{"formula": "La₄S₄TeSe", "sg": "C2/m", "xc": "HISS", "harmonic average of the effective mass of holes over crystal directions [m₀]": 1.702, "arithmetic mean of the Voigt and Reuss shear moduli [GPa]": 16.67, "E_Hill [GPa]": 44.96, "ω_max(Γ) of the simulation cell [1/cm]": 299.1, "Poisson's ratio (Hill)": 0.348, "longitudinal sound velocity vl (polycrystalline) [km/s]": 4.097}
{"formula": "PoTeSe₄", "sg": "P2/m", "xc": "r2SCAN+D3(BJ)", "remark": "doubtful", "harmonic average of the effective mass of holes over crystal directions [m₀]": 0.356}
{"formula": "NaLa₂TaS₆", "sg": "P2₁/c", "xc": "r²SCAN", "harmonic average of the effective mass of holes over crystal directions [m₀]": 0.617, "ω_max(Γ) of the simulation cell [1/cm]": 384.5}
{"formula": "Al₄PAs₂Sb", "sg": "Pmm2", "xc": "PBEsol", "harmonic average of the effective mass of holes over crystal directions [m₀]": 0.344, "arithmetic mean of the Voigt and Reuss shear moduli [GPa]": 37.55, "E_Hill [GPa]": 95.48, "Poisson's ratio (Hill)": 0.272, "empirically predicted hardness HV [GPa]": 5.670}
{"formula": "In₂Se₅", "sg": "I4/m", "xc": "vdW-DF-cx", "harmonic average of the effective mass of holes over crystal directions [m₀]": 0.458}
{"formula": "ordered Bi₂Te₁.₅S₁.₅", "sg": "Pmn2₁", "xc": "r2SCAN+D3(BJ)", "harmonic average of the effective mass of holes over crystal directions [m₀]": 0.651, "ω_max(Γ) of the simulation cell [1/cm]": 279.6, "ΔH_mix relative to Bi₂S₃ (Pnma) and Bi₂Te₃ (Pnma) [meV per atom]": 55.16}
{"formula": "Sr₄SbBiO", "sg": "I4mm", "xc": "r2SCAN+D3(BJ)", "harmonic average of the effective mass of holes over crystal directions [m₀]": 0.292}
{"formula": "AgLu₂AsSe₂", "sg": "I4̄m2", "xc": "optB88-vdW", "harmonic average of the effective mass of holes over crystal directions [m₀]": 0.837, "arithmetic mean of the Voigt and Reuss shear moduli [GPa]": 3.88, "E_Hill [GPa]": 11.18, "elastic modulus C11 [GPa]": 59.83, "elastic modulus C12 [GPa]": 44.98}
{"formula": "AcScSO₆", "sg": "P312", "xc": "r2SCAN+D3(BJ)", "harmonic average of the effective mass of holes over crystal directions [m₀]": 1.236}
{"formula": "Al3InO4Cl4", "sg": "Fmm2", "xc": "r2SCAN+D3(BJ)", "remark": "doubtful", "harmonic average of the effective mass of holes over crystal directions [m₀]": 2.184}
{"formula": "ZnScGaSeS₂Te", "sg": "P1", "xc": "PBEsol", "harmonic average of the effective mass of holes over crystal directions [m₀]": 0.727, "arithmetic mean of the Voigt and Reuss shear moduli [GPa]": 11.94, "E_Hill [GPa]": 31.54, "ω_max(Γ) of the simulation cell [1/cm]": 356.1, "ΔH_mix relative to ZnScGaSe₃Te (P1) and ZnScGaS₃Te (P1) [meV per atom]": -1.644, "Poisson's ratio (Hill)": 0.320}
{"formula": "La3AlS6", "sg": "P3m1", "xc": "PBEsol", "harmonic average of the effective mass of holes over crystal directions [m₀]": 0.909}
{"formula": "Li2NaInI4", "sg": "P2/m", "xc": "r²SCAN", "harmonic average of the effective mass of holes over crystal directions [m₀]": 0.794}
{"formula": "KBrI2", "sg": "P63/mmc", "xc": "r2SCAN+D3(BJ)", "harmonic average of the effective mass of holes over crystal directions [m₀]": 1.629}
{"formula": "CoPS₄", "sg": "C2/m", "xc": "LMBJ", "harmonic average of the effective mass of holes over crystal directions [m₀]": 0.729}
{"formula": "Ca₂ScAuO₆", "sg": "Fm3̄m", "xc": "r²SCAN", "remark": "doubtful", "harmonic average of the effective mass of holes over crystal directions [m₀]": 2.052}
{"formula": "HgGa4P4S", "sg": "R3m", "xc": "PBEsol", "harmonic average of the effective mass of holes over crystal directions [m₀]": 0.207}
{"formula": "ordered Mg₀.₅Hg₀.₅Te", "sg": "I4̄2d", "xc": "PBEsol", "harmonic average of the effective mass of holes over crystal directions [m₀]": 0.195, "arithmetic mean of the Voigt and Reuss shear moduli [GPa]": 12.53, "E_Hill [GPa]": 33.93, "elastic modulus C11 [GPa]": 48.02, "elastic modulus C12 [GPa]": 33.28}
{"formula": "K₂Na₂MgZn₃P₄", "sg": "Fmm2", "xc": "r²SCAN", "remark": "doubtful", "harmonic average of the effective mass of holes over crystal directions [m₀]": 0.576}
{"formula": "Cd₂Sn₂SSe₃", "sg": "P3m1", "xc": "rMS-RPBEl", "harmonic average of the effective mass of holes over crystal directions [m₀]": 0.645}
{"formula": "Sr2Al3GaS4Se4", "sg": "Pm", "xc": "r2SCAN+D4", "harmonic average of the effective mass of holes over crystal directions [m₀]": 0.773, "ΔH_mix relative to SrGa₂S₂Se₂ (Cccm) and SrAl₂S₂Se₂ (Cccm) [meV per atom]": 0.789}
{"formula": "Mg₃ZnS₂Te₂", "sg": "R3m", "xc": "LDA", "harmonic average of the effective mass of holes over crystal directions [m₀]": 0.292}
{"formula": "NaIrS₂", "sg": "P3̄m1", "xc": "GAM", "harmonic average of the effective mass of holes over crystal directions [m₀]": 1.028, "arithmetic mean of the Voigt and Reuss shear moduli [GPa]": 38.21, "E_Hill [GPa]": 96.75, "elastic modulus C11 [GPa]": 167.9, "elastic modulus C12 [GPa]": 49.00}
{"formula": "Ag2AuTlTiO4", "sg": "P-42m", "xc": "r²SCAN", "harmonic average of the effective mass of holes over crystal directions [m₀]": 1.238}
{"formula": "Ba₂GaO₃Br", "sg": "P4/nmm", "xc": "PBEsol+D3(BJ)", "harmonic average of the effective mass of holes over crystal directions [m₀]": 1.628}
{"formula": "Ag₂BiGaS₄", "sg": "I4̄", "xc": "EV93", "harmonic average of the effective mass of holes over crystal directions [m₀]": 0.822}
{"formula": "HfCrSi2C4", "sg": "P3m1", "xc": "r2SCAN+rVV10", "remark": "doubtful: the gap is so narrow that the bands may be inverted", "harmonic average of the effective mass of holes over crystal directions [m₀]": 0.271}
{"formula": "Ba₃Sc₂WO₉", "sg": "P3̄m1", "xc": "r²SCAN", "harmonic average of the effective mass of holes over crystal directions [m₀]": 1.227}
{"formula": "RbLiCdSe₂", "sg": "I4̄m2", "xc": "r²SCAN", "harmonic average of the effective mass of holes over crystal directions [m₀]": 0.646}
{"formula": "KRbLaYTe₃S", "sg": "Pm", "xc": "r2SCAN+rVV10", "harmonic average of the effective mass of holes over crystal directions [m₀]": 0.500, "ΔH_mix relative to KRbLaYTe₄ (P2/m) and KRbLaYS₄ (P2/m) [meV per atom]": 14.19}
{"formula": "Ba₂Ag₅BiS₆", "sg": "C2/m", "xc": "r2SCAN+D3(BJ)-ATM", "harmonic average of the effective mass of holes over crystal directions [m₀]": 1.183}
{"formula": "Bi₃SbNb₄O₁₆", "sg": "P1", "xc": "r²SCAN", "remark": "doubtful", "harmonic average of the effective mass of holes over crystal directions [m₀]": 2.031}